Within PBEsol on r2SCAN geometries, Nb_Cu at the (111) intrinsic stacking fault in cubic Cu (Fm-3m) (remark: not checked against measurements) is found to have a ΔE_seg (site adjacent to the fault plane, nearest position, negative = segregation favored) of 0.020 eV and a ΔE_seg (most favorable site near the fault, negative = segregation favored) of -0.022 eV.